Calculated properties

formula; system; theory; remark; Mo-N distance at the transition state (a bond that the reaction forms) [Å]; Cl-Si distance at the transition state (a bond that the reaction forms) [Å]; Mo-Cl distance at the transition state (a bond that the reaction breaks) [Å]; N-Si distance at the transition state (a bond that the reaction breaks) [Å]; lower bound on the transition state's imaginary frequency [cm-1]
amorphous Si3N4 with 4.3 F and 4.3 NH per nm²; reaction MoCl5 → MoCl4* + Cl* (opening one of the surface's Si-N bonds), 1.16 nm² cell; r2SCAN+rVV10; "one patch of a glass that a learned potential made; the slab has a lower form"; 2.00; 2.21; 2.78; 2.41; 153